A neutral Se-on-Ag antisite in CsAgAu2Se2 in C2/m (36-atom cell) was studied in PBEsol (remark: doubtful), where its total spin magnetic moment of the cell equals 0.392 Bohr magnetons and its maximum local spin moment equals 0.097 Bohr magnetons.
Within PBEsol, a Cd dopant on a Tl site in Tl2ZrBr6 in C2/m (1 in every 8 substituted) is found to have a total spin magnetic moment of the cell of 1 Bohr magnetons and a maximum local spin moment of 0.216 Bohr magnetons.
A vanadium dopant on an Ag site in AgInSe2 in R-3m (1 in every 7 substituted) was studied in r2SCAN (remark: doubtful: the moment doesn't fit the electron count, so bands are partly filled on this k-mesh), where its total spin magnetic moment of the cell equals 2.912 Bohr magnetons and its maximum local spin moment equals 2.646 Bohr magnetons.
A Sc dopant on a Cd site in stannite Cu2CdGeTe4 (1 in every 4 substituted) was studied in r2SCAN+D3(BJ)-ATM (remark: doubtful), where its total spin magnetic moment of the cell equals 0.281 Bohr magnetons and its maximum local spin moment equals 0.089 Bohr magnetons.
Within r2SCAN+D3(BJ)-ATM, Ag substituting for Cd (site 2 of 2) in CdZn3O4 in Pm (1 in 4) is found to have a total spin magnetic moment of the cell of 1 Bohr magnetons and a maximum local spin moment of 0.285 Bohr magnetons.
An As dopant on an O site (site 2 of 3) in Ca3MgO4 in Pmmm (1 in every 16 substituted) was studied in PBEsol, where its total spin magnetic moment of the cell equals 1 Bohr magnetons and its maximum local spin moment equals 0.426 Bohr magnetons.
A P dopant on an O site (next to 2 Mg and 4 Zn) in Mg2ZnO3 in I4/mmm (1 in every 15 substituted) was studied in PBEsol (remark: doubtful), where its total spin magnetic moment of the cell equals 0.500 Bohr magnetons and its maximum local spin moment equals 0.121 Bohr magnetons.
Within DD-r2SCANH, a neutral Cu vacancy in CsCuSe4 in P212121 (48-atom host supercell) (remark: doubtful) is found to have a total spin magnetic moment of the cell of 1 Bohr magnetons.
An As dopant on a Se site in GaPSe4 in P-42c (1 in every 32 substituted) was studied in LDA, where its total spin magnetic moment of the cell equals 1 Bohr magnetons and its maximum local spin moment equals 0.114 Bohr magnetons.
A neutral O vacancy (next to 1 Co) in Sr4HfCoO8 in Cmmm (28-atom cell) was studied in r2SCAN+rVV10 (remark: doubtful: the moment doesn't fit the electron count, so bands are partly filled on this k-mesh), where its total spin magnetic moment of the cell equals 7.68 Bohr magnetons and its maximum local spin moment equals 2.994 Bohr magnetons.
A Fe dopant on a vanadium site in InVO4-V (1 in every 4 substituted) was studied in TASK, where its total spin magnetic moment of the cell equals 2.996 Bohr magnetons and its maximum local spin moment equals 2.715 Bohr magnetons.
Within PBEsol, a Sb dopant on a Te site (site 5 of 6) in MgZn5Te6 in P3m1 (1 in every 18 substituted) (remark: doubtful) is found to have a total spin magnetic moment of the cell of 0.331 Bohr magnetons and a maximum local spin moment of 0.047 Bohr magnetons.
Within PBEsol0, a neutral Y vacancy in Y2Ni2O7 in Fd-3m (44-atom host supercell) is found to have a total spin magnetic moment of the cell of 3 Bohr magnetons and a maximum local spin moment of 0.666 Bohr magnetons.
Within r2SCAN, a W dopant on a Mg site (site 1 of 2) in Mg3V2O8 in Cmce (1 in every 6 substituted) is found to have a total spin magnetic moment of the cell of 4 Bohr magnetons.
Within r2SCAN+rVV10, an I dopant on a Se site (next to 3 Ti) in TiSn2S2Se4 in P-3m1 (1 in every 16 substituted) (remark: doubtful) is found to have a total spin magnetic moment of the cell of 0.998 Bohr magnetons.
Within revTPSS, Si substituting for B (site 2 of 4) in Ga3AlB4N8 in P3m1 (25% Si) (remark: doubtful) is found to have a total spin magnetic moment of the cell of 0.200 Bohr magnetons and a maximum local spin moment of 0.023 Bohr magnetons.
Within PBEsol, Nb substituting for Ga (site 2 of 2) in β-Ga2Se3 in Cc (1 in 12) is found to have a total spin magnetic moment of the cell of 2 Bohr magnetons and a maximum local spin moment of 1.044 Bohr magnetons.
Within PBEsol, a neutral O vacancy (site 5 of 8) in SrTi2O5 in C2 (48-atom cell) (remark: doubtful: the cell isn't fully relaxed) is found to have a total spin magnetic moment of the cell of 1.537 Bohr magnetons and a maximum local spin moment of 0.333 Bohr magnetons.
Ag substituting for Zn in rock-salt ZnO in Fm-3m (1 in 16) was studied in r2SCAN, where its total spin magnetic moment of the cell equals 0.938 Bohr magnetons and its maximum local spin moment equals 0.311 Bohr magnetons.
A neutral In vacancy (site 2 of 2) in In3GaN4 in P-4m2 (32-atom host supercell) was studied in r2SCAN+rVV10, where its total spin magnetic moment of the cell equals 3 Bohr magnetons and its maximum local spin moment equals 0.620 Bohr magnetons.
Within r2SCAN+rVV10, a P dopant on a S site (site 2 of 3) in Ge2S3Se in Cm (8.33% P doping) is found to have a total spin magnetic moment of the cell of 1 Bohr magnetons and a maximum local spin moment of 0.462 Bohr magnetons.
Within PBEsol, neutral antisite Ru on the Mn sublattice in Mn2RuC6N6 in P-31m (30-atom host supercell) is found to have a total spin magnetic moment of the cell of 5 Bohr magnetons and a maximum local spin moment of 4.389 Bohr magnetons.
A neutral Cd vacancy (site 1 of 6) in Cd8S5SeTe2 in Pmm2 (32-atom cell) was studied in r2SCAN (remark: doubtful: the moment doesn't fit the electron count, so bands are partly filled on this k-mesh), where its total spin magnetic moment of the cell equals 0.728 Bohr magnetons and its maximum local spin moment equals 0.179 Bohr magnetons.
A Se dopant on a Br site (site 1 of 4) in CsTlBr4 in P212121 (3.12% Se doping) was studied in r2SCAN, where its total spin magnetic moment of the cell equals 1 Bohr magnetons and its maximum local spin moment equals 0.586 Bohr magnetons.